- vacancy-ordered double perovskite caesium hafnium iodide, +2% equibiaxial strain in (110): DFT (PBEsol) ΔE vs. the undeformed cell 2.212 meV per atom, average in-plane normal stress (+ tensile, − compressive) 0.396 GPa
- In7Ga [Cmmm], +1.5% uniaxial strain along [100], other dimensions held: PET-OMat-S (machine-learned potential) ΔE vs. the undeformed cell 0.963 meV per atom, uniaxial stress (tension positive) 0.767 GPa
- Pb2TiNbO6 [P4/mmm], -1.5% uniaxial strain along [110]: MACE-MPA-0 (machine-learned potential) ΔE vs. the undeformed cell 1.581 meV per atom, uniaxial stress (tension positive) -2.538 GPa
- ordered InP0.75As0.25 [#38], +1.5% shear, axes [100] and [001]: GFN1-xTB (tight binding) ΔE vs. the undeformed cell 0.529 meV per atom, τ 0.433 GPa